First-principles data

We ran RPBE on C49-TiSi₂ (remark: not checked against measurements) and found that its ρ₀λ product along a (constant mean free path approximation) is 19.8 ×10⁻¹⁶ Ω m², its ρλ along the b axis at constant λ is 41.7 ×10⁻¹⁶ Ω m², its ρλ along the c axis at constant λ is 19.1 ×10⁻¹⁶ Ω m² and its product of bulk resistivity and electron mean free path, averaged over current directions, with constant mean free path is 23.6 ×10⁻¹⁶ Ω m².
We ran harmonic transition-state theory on RPBE//rev-vdW-DF2 on the reaction Ni(acac)2* + H* → Ni(acac)* + Hacac* on Ni/Si-terminated NiSi(111) (Hacac: acetylacetone (enol), acac: acetylacetonate) (remark: only an estimate, as no saddle converged) and found that its log10 kb (s⁻¹ per site, unit coverages) at 300 °C is -2.8.
When the gas-phase reaction SiMe(OMe)3 + NH3 → Si(NH2)(OMe)3 + CH4 is calculated with PBE0-D3(BJ), the modulus of the imaginary harmonic frequency of the transition structure is 1142 cm⁻¹, the internuclear distance of the partially broken N-H bond in the activated complex is 1.163 angstrom, the internuclear distance of the partially broken Si-C bond in the activated complex is 2.482 angstrom, the d(C-H) of the forming bond in the transition state is 1.540 angstrom and the d(Si-N) of the forming bond in the transition state is 1.847 angstrom.
When the etch step (*Ge)2(*GeCl)GeCl + Cl(g) → (*Ge)2GeCl2 + *GeCl• (Cl• breaking the Ge-Ge dimer bond) on Ge(100)-(2×1) slab fully Cl-capped at the dimers, one Cl per dimer atom (1.28 nm² cell) is calculated with rev-vdW-DF2//r2SCAN+rVV10 (remark: not checked against measurements; without the halogen atom's spin-orbit coupling), the E(product) − E(separated reactants) is -1.74 eV.
We ran r2SCAN+rVV10 on a shorted FeCAP made of (001)-oriented Pca21 Hf₀.₅Zr₀.₅O₂ and W(110) electrodes (8 cation planes thick, ordered alloy, bcc W strained to fit the film, abrupt single-domain model, polarization counted from cubic fluorite, with 1/2 O added for each outermost cation at its top interface, polarized toward the top interface) (remark: not checked against measurements) and found that its out-of-plane E-field in the film (negative if depolarizing) is -0.7 MV/cm.
We ran r2SCAN + Boltzmann transport with a constant mean free path on LuCu2 (Imma) (r2SCAN structure, axes a < b < c) (remark: this method missed its lab check; the bands' parts of the mean Hall coefficient nearly cancel, so unequal scattering could change even its sign) and found that its apparent carrier concentration from the magnitude of the mean Hall coefficient at 295 K is 13.0 ×10²² cm⁻³ and its Hall mobility per nm of mean free path at 295 K is 0.411 cm²/Vs.
We ran HSE06-D3(BJ)//r2SCAN+rVV10 on the reaction Mo(CO)6 → Mo(CO)5* + CO at a full inhibitor layer of iodoethane (bound by EtI + H* → C2H5* + HI; 4.5 per nm²), less one molecule per cell, on amorphous Al₂O₃ with 7.2 OH per 100 Å² of surface (1.11 nm² cell) (remark: not checked against measurements; one patch of a glass that a learned potential made; the separated products may be too high; the slab has a lower form) and found that its reaction energy between isolated reactants and isolated products is 0.46 eV.
When gas-phase PH₃⁺ formation via e⁻ + AgCl(PH₃) → AgCl + PH₃⁺ + 2e⁻ is calculated with ωB97M-V//ωB97X-D3(BJ) (remark: not checked against measurements), the thermochemical onset at 0 K is 11.07 eV.
When LaAu₂Si₂ (I4/mmm, no. 139) (r2SCAN structure) is calculated with r2SCAN+SOC + Boltzmann transport with a constant relaxation time (remark: the same calculation in r2SCAN missed its lab check on Hall coefficients for a constant mean free path), the normal Hall coefficient at 295 K (low field along a, negative for n-type conduction) is 2.92 ×10⁻¹⁰ m³/C, the low-field ordinary Hall coefficient RH at 295 K for B ∥ c is 0.654 ×10⁻¹⁰ m³/C and the ordinary Hall coefficient R0 in the weak-field limit at 295 K, averaged over directions (negative for electron-like carriers) is 2.17 ×10⁻¹⁰ m³/C.
When the acidic hydrolysis of Si(NH₂)(OH)₂-OSiH₃ (a SiON cluster model) at the Si-O bond by H₃O⁺ in aqueous solution (3 further explicit waters, etchant at 1 mol/L, associative path) is calculated with DLPNO-CCSD(T)/CBS//B3LYP-D4 plus ωB97M-V/SMD solvation (remark: this method missed its lab check; probably overstates the barrier, as another protonated group would leave first), the ΔG‡(25 °C, largest rise from reactants or any earlier minimum) is 34.6 kJ/mol and the log10 of the Eyring rate constant per bond (s⁻¹) at 25 °C and 1 M etchant is 6.7.
When Zn on In's site in InGaZnO4 (P2/m) (Ga and Zn ordered in rows, charge -1, on the In site with 6 O at 2.15 to 2.21 Å, atom: O with 1 Ga at 1.91 Å, 2 In at 2.18 to 2.20 Å and 1 Zn at 2.22 Å, 2.2 Å from the defect) is calculated with r2SCAN ΔSCF (remark: such values missed their lab check), the oxygen 1s core-electron binding energy minus its value at the same site in the defect-free lattice is -0.59 eV, the O 1s BE shift referenced to the mean over O sites in the pristine host is -0.69 eV, the initial-state term of ΔEB(O 1s) (defective minus perfect crystal, same site) is -0.61 eV and the final-state relaxation contribution to the O 1s BE shift from the perfect-lattice value at the same site is 0.02 eV.
We ran r2SCAN+rVV10//rev-vdW-DF2 on adsorbed H₂ on a molybdenum (110) surface already covered with 1.1 ethylbenzene molecules per square nanometer (1.75 nm² cell, PhEt: ethylbenzene) (remark: the same calculation in rev-vdW-DF2 missed its lab check on clean surfaces; it may split as it lands; the clean surface's cell may differ in width) and found that its shift in adsorption energy vs. the clean surface (positive if weaker) is 0.02 eV.
When B2 TiRh is calculated with RPBE (remark: the lattice has imaginary phonons at 295 K in one or more functionals), the lattice parameter a is 3.1323 angstrom. When it is measured, a = 3.126 Å (CsCl type, 1273 K, X-ray diffraction).
When tetragonal P42/nmc ZrO₂ with Ga substituting 6.25% of the cation sites and charge-compensating vacancies on 1.56% of the O sites (clamped to the polar phase's (111) plane at +3% biaxial strain, in its own lowest orientation, one quasi-random Zr30Ga2O63 cell) is calculated with r2SCAN+rVV10 (remark: the tetragonal cell is distorted, and is tetragonal only on average), the mean Ga charge state from Bader partitioning, positive for electron loss is 1.98 e, the mean Zr charge state from Bader partitioning, positive for electron loss is 2.69 e and the mean O charge state from Bader partitioning, positive for electron loss is -1.34 e.
When the reaction cyclo[CH(CH3)CH2CH2CH2CH2]* → cyclo[C(CH3)CH2CH2CH2CH2]* + H* on Rh(111) is calculated with harmonic transition-state theory on RPBE//rev-vdW-DF2, the log10 kb (s⁻¹ per site, unit coverages) at 300 °C is 8.3 and the log10 of the reactive sticking probability at 300 °C is -16.9.
When the reaction B-N + H2 → B-H + H-N of one molecule with one B-N bond in amorphous SiBCN with 8% H (modelled as Si28B24N54C8H10) (at one 1.44 Å bond picked for a low product, with the attacked B bonded to 2 N and 1 C, and the leaving N to 1 H and 2 B at angles of 104° and 114° to the bond, before the molecule comes) is calculated with r2SCAN+rVV10 (remark: the glass is a bond-switching model), the atoms-in-molecules (AIM) charge on the B undergoing attack is 2.16 e and the Bader charge of the leaving nitrogen is -2.00 e.
We ran CCSD(T)//ωB97X-D3(BJ) on gas-phase WF₂Cl₃ fragmenting into WFCl₃ and atomic fluorine (remark: not checked against measurements) and found that its bond dissociation energy D_0 is 4.57 eV.
When the gas-phase dissociative electron attachment e⁻ + BMe → B⁻ + CH3 is calculated with PBE0-D3(BJ)//ωB97X-D3(BJ) (remark: not checked against measurements), the thermochemical onset at 0 K is 3.45 eV.
We ran HSE06 on Ge_Ba in tetragonal BaTiO₃ (remark: the perfect host is probably unstable at 0 K; a charge may not be stable) and found that its ZPL for capture of a valence-band hole (initial charge state +1) is 1.81 eV, its dFC (hole capture, initial charge state +1) is 1.34 eV, its mean phonon energy of the q → q + 1 hole-capture transition with q = +1 is 49 meV, its S (Huang–Rhys, lower bound) for h⁺ capture at q = +1 is 27.2 and its classical barrier for nonradiative hole capture in charge state +1 is 0.04 eV.
We ran B2GP-PLYP-D3(BJ)//ωB97X-D3(BJ) on the gas-phase electron-impact dissociative ionization e + Ni(O₂CH)₂ → Ni(O₂CH)⁺ + O₂CH + 2e (remark: not checked against measurements; a ground state's spin is unsure) and found that its thermochemical onset at 0 K is 12.66 eV.
We ran rev-vdW-DF2//r2SCAN+rVV10 on the reaction Cu* + 2 Cl* + HBr(g) → Cu vacancy + CuClBr(g) + HCl(g) at a top Cu atom (originally bonded to 4 Cl) on CuCl₂(001) surface (1.67 nm² cell) (remark: r2SCAN+rVV10 missed its lab check on which materials etch; a lower magnetic state may exist; its electronic state is in doubt) and found that its overall reaction energy per atom removed is 2.56 eV.
We ran r2SCAN on r2SCAN+rVV10 geometries on intact adsorbed Al2Cl6 on α-cristobalite SiO2(101) with 4.9 single silanols per nm² (coverage 0.61 per nm²) (remark: partly dissociated, with a bond stretched by over 18%; at best metastable, as a reacted form is lower) and found that its vacuum level (VL) shift due to the adsorbate, referenced to the adsorbate-free surface is 0.61 eV.
When Y_Si in c-Si (charge 0, spin 1/2, about C1 symmetry, nucleus: Si with 4 Si at 2.32 to 2.37 Å, 2.32 Å from the atom with the most spin) is calculated with HSE06 (remark: sensitive to the k-mesh; the isotropic part lacks core polarization), the ²⁹Si HFC Axx (principal value of smallest magnitude) is -27.8 MHz, the intermediate-magnitude principal value of the ²⁹Si hyperfine tensor is -28.3 MHz and the ²⁹Si HF tensor principal value Aii (largest in magnitude) is -36.6 MHz.
We ran rev-vdW-DF2 with HSE06 band edges on interstitial Zn in monoclinic ZrO2 (P21/c) (with the pure elements as reservoirs) (remark: a lower state may be missing; not checked against measurements) and found that its formation energy ΔEf with the Fermi level at the center of the bandgap is 1.60 eV and its most stable charge state with the Fermi level at midgap is 2 e.
We ran HSE06 on Ge_C in cubic diamond (C) (neutral) and found that its Ge self-force constant (same in all directions) is 55.0 eV/Å².
When F diffusing interstitially in Pd₂Si (P-62m, no. 189) is calculated with r2SCAN+rVV10 on rescaled r2SCAN geometries (remark: not checked against measurements), the classical energy barrier to three-dimensional migration (no ZPE) is 2.09 eV and the 3D diffusion barrier with r2SCAN zero-point correction is 2.09 eV.
When C_O in beta-Ga₂O₃ (on the O site with 3 Ga neighbours at a mean 1.87 Å, net spin 1 μB at charge +1 and 0 μB at charge 0) is calculated with DD-r2SCAN (remark: one charge is never the lowest (negative U); the host also self-traps holes; from an extrapolated curve; such barriers missed their lab check, and real ones can be far lower), the classical h⁺ capture barrier (CCD curve crossing, q_initial = 0) is 0.41 eV.
When a Ga atom (bonded to 4 O; 3.90 Å from the defect) at interstitial H (charge -1; as a hydroxyl; nearest metals Zn at 2.4 Å, Zn at 2.5 Å, In at 2.7 Å, Zn at 2.8 Å and Zn at 3.3 Å) in amorphous multicomponent oxide with In, Ga and Zn cations in a mole ratio of 1:1:2 is calculated with HSE06 on r2SCAN geometries (remark: such values missed their lab check; a learned potential made the glass; metals trap two of the electrons, and in HSE06 such forms are almost never as stable as charge +1; includes a lasting rearrangement of the glass), the ⁷¹Ga quadrupole coupling C_Q (eQV_zz/h) is -15.1 MHz.
We ran transition-state theory on optB88-vdW//r2SCAN+rVV10 on bis(ethylcyclopentadienyl)ruthenium adsorbed on a full inhibitor layer of 3-hexyne (bound by hexyne + H* → C6H11*; 2.7 per nm²) on amorphous TiO₂ with 4.1 OH per 100 Å² of surface (1.46 nm² cell, gas at 10 Pa) (remark: not checked against measurements; one patch of a glass that a learned potential made; with estimated vibrations) and found that its log10 of the equilibrium site occupancy (fraction of sites) by the intact molecule at 250 °C, neglecting reactions is -6.4.
We ran r²SCAN on O-site N in amorphous Ga-Zn mixed oxide ([Ga]:[Zn] = 5:1) (charge 0, with N bonded to Ga at 1.88 Å, Ga at 1.91 Å, Ga at 1.94 Å) (remark: a learned potential made the glass) and found that its atoms-in-molecules (AIM) charge on that nitrogen atom is -1.15 e.
We ran HSE06 on Fe substitutional at the Mo site of freestanding single-layer 2H-MoS₂ and found that its most positive stable charge state is 1 e and its most negative thermodynamically stable charge is -1 e.
We ran r2SCAN-D4//ωB97X-D3(BJ) on the reaction GeF(NH₂)₂(g) → GeF(NH₂)(g) + NH₂(g) (remark: not checked against measurements) and found that its bond dissociation energy D_0 is 1.40 eV.